| Crystal | Case | Functional | Remark | Ca 2p core-level binding energy shift relative to substitutional Ca on the Hf site in charge state -2 [eV] |
|---|---|---|---|---|
| monoclinic hafnium oxide | Ca(Hf)–F(O) center, charge -1, on the O site with 3 Hf at 2.04 to 2.14 Å, atom: Ca with 6 O at 2.19 to 2.38 Å and 1 F at 2.24 Å, part of the defect | HSE06 ΔSCF on r²SCAN geometries | such values missed their lab check, which had only other elements | 0.53 |